Calculated properties

Q: What does r²SCAN+rVV10 give for Ni2CrTh4N7(001) (#71)?
A: The electron work function is 2.28 eV.

Task: estimate the r2SCAN result for CaPtGa2(170) (#63).
Answer: electron work function 3.20 eV

Q: What does r2SCAN give for the (116) surface of Y3Ni8Ge8 (I4/mmm) (no spin)?
A: The electron work function is 4.30 eV.

Q: What does r2SCAN give for Rb2Nb5O8(001) (#123)?
A: The electron work function is 1.98 eV.

Q: What does r2SCAN give for Co5Ni2(111) (#12)?
A: The electron work function is 4.49 eV.

Q: What does r2SCAN give for the (100) surface of Nb6O (Pmma)?
A: The electron work function is 3.36 eV.

Task: estimate the r2SCAN result for ZrPtAu2(001) (#59).
Answer: electron work function 4.72 eV

Task: estimate the r2SCAN result for the (001) surface of BaMgGa (P4/nmm).
Answer: electron work function 2.02 eV

Task: estimate the r2SCAN result for MgTi6Ru7(21-34) (#148).
Answer: electron work function 3.84 eV

Q: What does r2SCAN give for ZrNiSb(101) (#62) (nonmagnetic calculation)?
A: The electron work function is 4.28 eV.

Task: estimate the r2SCAN result for the (102) surface of NiPd5 (P4/mmm).
Answer: electron work function 4.92 eV

Task: estimate the r2SCAN result for the (101) surface of Mn4Sn3 (Pnma).
Answer: electron work function 4.33 eV

Task: estimate the LDA result for the (131) surface of LaNiSi2 (Cmcm) (no spin).
Answer: electron work function 3.81 eV

Q: What does r2SCAN give for the (310) surface of HfMo (Pm-3m)?
A: The electron work function is 3.64 eV.

Task: estimate the r2SCAN result for TaFeIr2Al2(02-21) (#164).
Answer: electron work function 4.44 eV

Task: estimate the r2SCAN result for the (10-10) surface of HfTi2O3 (P-62m).
Answer: electron work function 3.95 eV

Q: What does PBEsol give for the (210) surface of LiRuAl2 (Fm-3m)?
A: The electron work function is 3.94 eV.

Task: estimate the r2SCAN result for the (101) surface of CaPtAl (Pnma).
Answer: electron work function 2.83 eV

Q: What does r2SCAN give for ScVRu2(110) (#123)?
A: The electron work function is 3.60 eV.

Q: What does r2SCAN give for full-Heusler Fe2NbAl(110) (#225) (nonmagnetic calculation)?
A: The electron work function is 4.50 eV.

Task: estimate the r2SCAN result for Mg4Ga2N(100) (#141).
Answer: electron work function 3.71 eV

Q: What does r2SCAN give for anti-CdI2-type ditungsten carbide(01-11)?
A: The electron work function is 4.55 eV.
Experiment gives W2C (phase not stated) a work function of 3.8 eV.

Q: What does PBEsol give for Zr3As2N2(0001) (#164)?
A: The electron work function is 5.43 eV.

Q: What does PBEsol give for the (001) surface of Cs5Nb14O20 (I4/mmm)?
A: The electron work function is 2.25 eV.

Q: What does r2SCAN give for the (401) surface of Cu3Sb2Te3 (Pmmn)?
A: The electron work function is 4.87 eV.

Task: estimate the r2SCAN result for CoMnTe2(01-12) (#164).
Answer: electron work function 4.58 eV

Q: What does r2SCAN give for LaNi4Ru(131) (#65)?
A: The electron work function is 3.82 eV.

Task: estimate the r2SCAN result for CaCuAl(211) (#74).
Answer: electron work function 3.11 eV

Task: estimate the r2SCAN result for the (100) surface of RhAuAl2 (Cmme).
Answer: electron work function 4.75 eV

Q: What does r2SCAN give for MnCr2N3(11-20) (#182)?
A: The electron work function is 4.97 eV.

Q: What does r²SCAN+rVV10 give for Cs2AuH2(116) (#139)?
A: The electron work function is 1.50 eV.

Task: estimate the r2SCAN result for Sr3CuZn2Si3(312) (#63).
Answer: electron work function 3.35 eV